Simulation summary

When a single Co adatom on the Cu_0.75Sn_0.25 top layer of Cu(100) is calculated with transition-state theory on PBEsol with r2SCAN+rVV10's prefactor (remark: not checked against measurements; the adatom is metastable, as it's lower once it enters or rearranges the surface; the added element's arrangement is assumed; the prefactor is assumed, and may be tenfold off), the Γ$_{ex}$ per path for adatom exchange with a surface atom at 25 °C is 6.9e+07 s⁻¹, the Γ$_{ex}$ per path for adatom exchange with a surface atom at 100 °C is 6.5e+08 s⁻¹, the Γ$_{ex}$ per path for adatom exchange with a surface atom at 250 °C is 8.3e+09 s⁻¹ and the Γ$_{ex}$ per path for adatom exchange with a surface atom at 400 °C is 3.4e+10 s⁻¹.

When a single adsorbed Ir atom on Ir(111) surface-alloyed with Zn to 25% of the top layer is calculated with transition-state theory on r2SCAN+rVV10 (remark: not checked against measurements; the added element's arrangement is assumed; the prefactor is assumed, and may be tenfold off), the Γ$_{ex}$ per path for adatom exchange with a surface atom at 25 °C is 3.1e-08 s⁻¹, the Γ$_{ex}$ per path for adatom exchange with a surface atom at 100 °C is 0.00030 s⁻¹, the Γ$_{ex}$ per path for adatom exchange with a surface atom at 250 °C is 11 s⁻¹ and the Γ$_{ex}$ per path for adatom exchange with a surface atom at 400 °C is 3600 s⁻¹.

When a single Cu adatom on the Mo_0.75Pd_0.25 top layer of Mo(110) is calculated with transition-state theory on PBEsol with r2SCAN+rVV10's prefactor (remark: not checked against measurements; the added element's arrangement is assumed; the prefactor is assumed, and may be tenfold off), the Γ$_{ex}$ per path for adatom exchange with a surface atom at 25 °C is 0.35 s⁻¹, the Γ$_{ex}$ per path for adatom exchange with a surface atom at 100 °C is 130 s⁻¹, the Γ$_{ex}$ per path for adatom exchange with a surface atom at 250 °C is 110000 s⁻¹ and the Γ$_{ex}$ per path for adatom exchange with a surface atom at 400 °C is 4.5e+06 s⁻¹.

When W/Au(111) (single adatom) is calculated with transition-state theory on r2SCAN+rVV10 (remark: this method missed its lab check on barriers; the adatom is metastable, as it's lower once it enters or rearranges the surface; the prefactor is assumed, and may be tenfold off), the Γ$_{ex}$ per path for adatom exchange with a surface atom at 25 °C is 4.4e+07 s⁻¹, the Γ$_{ex}$ per path for adatom exchange with a surface atom at 100 °C is 3.7e+08 s⁻¹, the Γ$_{ex}$ per path for adatom exchange with a surface atom at 250 °C is 4.3e+09 s⁻¹ and the Γ$_{ex}$ per path for adatom exchange with a surface atom at 400 °C is 1.6e+10 s⁻¹.

When Rh/W(211) (single adatom) is calculated with transition-state theory on r2SCAN+rVV10 with PBEsol's prefactor (remark: this method missed its lab check on barriers; the program warned about an electronic state; the slab's magnetism may be an artefact; the prefactor is assumed, and may be tenfold off), the Γ$_{ex}$ per path for adatom exchange with a surface atom at 25 °C is 7.6e-23 s⁻¹, the Γ$_{ex}$ per path for adatom exchange with a surface atom at 100 °C is 6.3e-16 s⁻¹, the Γ$_{ex}$ per path for adatom exchange with a surface atom at 250 °C is 4.8e-08 s⁻¹ and the Γ$_{ex}$ per path for adatom exchange with a surface atom at 400 °C is 0.0011 s⁻¹.

When a single adsorbed Al atom on Al(111) surface-alloyed with Si to 25% of the top layer is calculated with transition-state theory on r2SCAN+rVV10 (remark: not checked against measurements; the added element's arrangement is assumed; the prefactor is assumed, and may be tenfold off), the Γ$_{ex}$ per path for adatom exchange with a surface atom at 25 °C is 610 s⁻¹, the Γ$_{ex}$ per path for adatom exchange with a surface atom at 100 °C is 55000 s⁻¹, the Γ$_{ex}$ per path for adatom exchange with a surface atom at 250 °C is 9.5e+06 s⁻¹ and the Γ$_{ex}$ per path for adatom exchange with a surface atom at 400 °C is 1.6e+08 s⁻¹.

When Mo/Rh(100) (single adatom) is calculated with transition-state theory on RPBE with r2SCAN+rVV10's prefactor (remark: the same calculation in r2SCAN+rVV10 missed its lab check on barriers; the prefactor is assumed, and may be tenfold off), the Γ$_{ex}$ per path for adatom exchange with a surface atom at 25 °C is 0.059 s⁻¹, the Γ$_{ex}$ per path for adatom exchange with a surface atom at 100 °C is 35 s⁻¹, the Γ$_{ex}$ per path for adatom exchange with a surface atom at 250 °C is 50000 s⁻¹ and the Γ$_{ex}$ per path for adatom exchange with a surface atom at 400 °C is 2.8e+06 s⁻¹.

When a single Ru adatom on the Ta_0.75Sb_0.25 top layer of Ta(110) is calculated with transition-state theory on r2SCAN+rVV10 (remark: not checked against measurements; probably depends on the cell's size; the added element's arrangement is assumed; the prefactor is assumed, and may be tenfold off), the Γ$_{ex}$ per path for adatom exchange with a surface atom at 25 °C is 4300 s⁻¹, the Γ$_{ex}$ per path for adatom exchange with a surface atom at 100 °C is 250000 s⁻¹, the Γ$_{ex}$ per path for adatom exchange with a surface atom at 250 °C is 2.6e+07 s⁻¹ and the Γ$_{ex}$ per path for adatom exchange with a surface atom at 400 °C is 3.5e+08 s⁻¹.

When Ru/Mg(0001) (single adatom) is calculated with transition-state theory on PBEsol with r2SCAN+rVV10's prefactor (remark: the same calculation in r2SCAN+rVV10 missed its lab check on barriers; the adatom is metastable, as it's lower once it enters or rearranges the surface; functionals disagree on its spin; the prefactor is assumed, and may be tenfold off; only a scale, as the barrier is under 3 kT), the Γ$_{ex}$ per path for adatom exchange with a surface atom at 25 °C is 4.3e+11 s⁻¹, the Γ$_{ex}$ per path for adatom exchange with a surface atom at 100 °C is 6.2e+11 s⁻¹, the Γ$_{ex}$ per path for adatom exchange with a surface atom at 250 °C is 9.2e+11 s⁻¹ and the Γ$_{ex}$ per path for adatom exchange with a surface atom at 400 °C is 1.1e+12 s⁻¹.

We ran transition-state theory on RPBE on a single W adatom on one layer of pseudomorphic Pt on Ru(0001) (remark: not checked against measurements; the added element's arrangement is assumed; the prefactor is assumed, and may be tenfold off) and found that its Γ$_{ex}$ per path for adatom exchange with a surface atom at 25 °C is 0.22 s⁻¹, its Γ$_{ex}$ per path for adatom exchange with a surface atom at 100 °C is 140 s⁻¹, its Γ$_{ex}$ per path for adatom exchange with a surface atom at 250 °C is 230000 s⁻¹ and its Γ$_{ex}$ per path for adatom exchange with a surface atom at 400 °C is 1.5e+07 s⁻¹.

When a single Pd adatom on the Pd(100) surface is calculated with transition-state theory on PBEsol (remark: the same calculation in r2SCAN+rVV10 missed its lab check on barriers; the prefactor is assumed, and may be tenfold off), the Γ$_{ex}$ per path for adatom exchange with a surface atom at 25 °C is 0.00047 s⁻¹, the Γ$_{ex}$ per path for adatom exchange with a surface atom at 100 °C is 0.69 s⁻¹, the Γ$_{ex}$ per path for adatom exchange with a surface atom at 250 °C is 2900 s⁻¹ and the Γ$_{ex}$ per path for adatom exchange with a surface atom at 400 °C is 290000 s⁻¹.

When a single Si adatom on Ag(111) is calculated with transition-state theory on r2SCAN+rVV10 (remark: this method missed its lab check on barriers; the prefactor is assumed, and may be tenfold off), the Γ$_{ex}$ per path for adatom exchange with a surface atom at 25 °C is 83 s⁻¹, the Γ$_{ex}$ per path for adatom exchange with a surface atom at 100 °C is 11000 s⁻¹, the Γ$_{ex}$ per path for adatom exchange with a surface atom at 250 °C is 3.1e+06 s⁻¹ and the Γ$_{ex}$ per path for adatom exchange with a surface atom at 400 °C is 6.9e+07 s⁻¹.

When a single Cu adatom on Co(0001) with Pb in a quarter of its top layer is calculated with transition-state theory on RPBE (remark: not checked against measurements; the added element's arrangement is assumed; the prefactor is assumed, and may be tenfold off), the Γ$_{ex}$ per path for adatom exchange with a surface atom at 25 °C is 0.0024 s⁻¹, the Γ$_{ex}$ per path for adatom exchange with a surface atom at 100 °C is 2.4 s⁻¹, the Γ$_{ex}$ per path for adatom exchange with a surface atom at 250 °C is 6500 s⁻¹ and the Γ$_{ex}$ per path for adatom exchange with a surface atom at 400 °C is 510000 s⁻¹.